DFT results

crystal	space group	method	relative coherence contribution to the lattice thermal conductivity at 300 K (r2SCAN+U) [%]	mean phonon Γ/ω (r2SCAN+U, 300 K) [%]
NbV$_{3}$O$_{8}$	No. 8	Boltzmann equation in r2SCAN+U	6	2.1